Calculated properties

Within HSE06 ΔSCF on r²SCAN geometries, a Ga atom (neighbours O at 1.82, 1.83, 1.83 and 1.94 Å; nearest metal Ga at 3.00 Å; 3.17 Å from the defect) at interstitial H (charge +1; as a hydroxyl; nearest metals In at 2.5 Å, In at 2.6 Å, In at 2.7 Å, In at 2.7 Å and Ga at 3.2 Å) in amorphous InGaO_x (In/Ga = 2/1) (remark: not checked against measurements; a learned potential made the glass; without the cell's charged background, about 0.2 eV higher per unit of positive charge) is found to have a core-level Ga 2p binding-energy shift (relative to its element's mean in the defect-free film) of 0.38 eV. a single Co adatom at a close-packed step on vicinal Ir(100) was studied in transition-state theory on PBEsol with r²SCAN+rVV10's prefactor (remark: the same calculation in r2SCAN+rVV10 missed its lab check on barriers), where its rate per path of descending the step by a hop (25 °C) equals 1.9e-09 s⁻¹, its rate per path of descending the step by a hop (100 °C) equals 3.8e-05 s⁻¹, its rate per path of descending the step by a hop (250 °C) equals 3.0 s⁻¹ and its rate per path of descending the step by a hop (400 °C) equals 1500 s⁻¹. Within PBEsol, the O_i-V_Al complex in AuAl (P21/m) (vacancy on the 2e Al site whose nearest neighbor is Au at 2.59 Å, cell with β = 92°) (remark: not checked against measurements; a lower pair with a displaced host atom isn't counted; only metastable, as the same atoms are lower as a pair) is found to have a formation energy relative to that of O's most stable site (extreme Au-rich limit, where a native defect costs no energy) of 1.34 eV, a formation energy relative to that of O's most stable site (extreme Al-rich limit, where a native defect costs no energy) of 3.25 eV and a formation energy relative to that of O's most stable site (chemical potentials midway between their two extremes) of 2.30 eV. gaseous SeMe(NiPr2) (name: (diisopropylamido)(methyl)selenium) was studied in ωB97M-V//ωB97X-D3(BJ), where its N 2p share of the orbital emptied by vertical ionization equals 67 %, its C 2p share of the orbital emptied by vertical ionization equals 17 %, its Se 4p share of the orbital emptied by vertical ionization equals 5 % and its root-mean-square radius of the orbital emptied by vertical ionization equals 1.7 Å. Within rev-vdW-DF2, AlH2(iPr-amd) adsorbed on Al/Cu-terminated η2-CuAl(001) (axes b < c < a) (iPr-amd: N,N'-diisopropylacetamidinate) (remark: this method missed its lab check on binding energies) is found to have a harmonic free energy of adsorption at 10 Pa (200 °C) of -0.59 eV, a harmonic free energy of adsorption at 10 Pa (300 °C) of -0.27 eV and a harmonic free energy of adsorption at 10 Pa (400 °C) of 0.05 eV. Within r²SCAN+rVV10, a bilayer of GaSe-type GaInS2 (S-In-Ga-S from the bottom) on SnSe2 midway between AbC AccA and AbC BaaB stacking (sites lettered from the bottom, anions in capitals, strained to a common lattice) (remark: not checked against measurements) is found to have an energy relative to AbC AccA stacking of 16.70 meV per unit cell, an interlayer spacing between the facing atomic planes of 3.259 Å and an electrostatic potential step (vacuum above minus below) of 324.4 mV. Within r2SCAN, Cl at the coincidence interface between Ru(0001) and β-Si3N4(0001) (one solute atom per 1.58 nm², matched at 25:3 surface cells, rotated by 30°, Si3N4 strained by 2.6% and 2.6%) (remark: this method missed its lab check; an idealized interface, with no sites tried inside the Si3N4; the fracture surfaces are metastable; includes a transfer of charge that parted faces wouldn't have) is found to have a Rice-Wang change in the work of separation per solute atom (negative if embrittling) (solute on the Si3N4 fracture surface) of -2.64 eV and a change in the work of separation per area (solute on the Si3N4 fracture surface) of -0.27 J/m². Within r²SCAN+rVV10//rev-vdW-DF2, the reaction 2 Ni(iPr-dad)2(g) + SiHCl3(g) + 13 H2(g) → Ni2Si(s) + 16 C2H4(g) + 3 HCl(g) + 8 NH3(g) (iPr-dad: 1,4-diisopropyl-1,4-diazabutadiene) (remark: this method missed its lab check, putting depositions too far uphill) is found to have an electronic reaction energy of 6.85 eV, a reaction free energy with each gas at 1 bar (200 °C) of -2.89 eV, a reaction free energy with each gas at 1 bar (300 °C) of -5.07 eV and a reaction free energy with each gas at 1 bar (400 °C) of -7.19 eV. magnesium at the coincidence-lattice interface between Mo(110) and bcc Ta(110) (one solute atom per 0.63 nm², matched at 9:8 surface cells, rotated by 19.5°, Ta strained by 1.1% and 1.1%) was studied in PBEsol (remark: the same calculation in r2SCAN missed its lab check; an idealized interface, with no sites tried inside the Ta; an atom of the conductor has entered the other material), where its Rice-Wang change in the work of separation per solute atom (negative if embrittling) (solute on the Ta fracture surface) equals -1.32 eV. Bi on Si's site next to Pt on Si's site in diamond cubic Si (Fd-3m) (charge 0, spin 1/2, about Cs symmetry, nucleus: Si with 3 Si at 2.34 Å and 1 Bi at 2.63 Å, 4.43 Å from the atom with the most spin) was studied in HSE06 (remark: the ground state is unsure), where its net spin on the atom (in its Voronoi cell) equals 0.062 electrons, its net s spin on the atom (in its PAW sphere) equals 0.002 electrons, its net p spin on the atom (in its PAW sphere) equals 0.022 electrons and its net d spin on the atom (in its PAW sphere) equals 0.001 electrons. Within PBEsol at r²SCAN's lattice, the Si_Al-H_i complex in theta-alumina (charge 0, C1 symmetry) is found to have a bond length Si-H (at the defect) of 1.518 Å. *HCOOH → *HCOO + *H on CO*-precovered Mo(110), 10.7 CO* nm⁻² (1.12 nm² cell) was studied in optB88-vdW//rev-vdW-DF2 (remark: not checked against measurements), where its reaction energy (each species adsorbed separately) equals -0.89 eV. Within rev-vdW-DF2, AlH2(CH3)(ads) → AlH(CH3)(ads) + H(ads) on RuAl(110) with mixed Al/Ru termination (remark: this method missed its lab check) is found to have an energy of the transition state relative to the gas-phase reactant of -3.91 eV. the gas-phase protolysis RhCl3 + PH3 → Rh(PH2)Cl2 + HCl was studied in r²SCAN-D4//ωB97X-D3(BJ) (remark: the same calculation in ωB97M-V missed its lab check on transition metals' reaction enthalpies; a ground state's spin is unsure), where its reaction enthalpy at 298 K equals -85.8 kJ/mol. The Te recoil in antimony telluride (Sb2Te3) (tetradymite structure, bonded to 6 Sb, 140-atom cell at 0 K, at r2SCAN+rVV10's lattice, kicked along [0.07 -1 0.93 0.13], 47° from pointing at a bonded neighbour, on a line that passes 1.9 Å from the Te atom 4.0 Å ahead, one trajectory after a recoil of 13.1 eV) was studied in r²SCAN molecular dynamics, where its kinetic energy of the struck atom (at 80.19 fs) equals 3.22 eV, its kinetic energy of the struck atom (at 120 fs) equals 0.09 eV, its kinetic energy of the struck atom (at 176.9 fs) equals 0.37 eV, its kinetic energy of the struck atom (at 266.9 fs) equals 0.51 eV, its kinetic energy of the struck atom (at 394.4 fs) equals 0.13 eV and its kinetic energy of the struck atom (at 589.4 fs) equals 0.22 eV. Within r2SCAN, vacancy-mediated sodium diffusion in iridium oxide (IrO2) (P42/mnm) (on Ir's site, paired with a vacancy of Ir) (remark: not checked against measurements; a structure wasn't relaxed in its final electronic state) is found to have a solute-vacancy binding energy (positive if they attract) of 0.05 eV.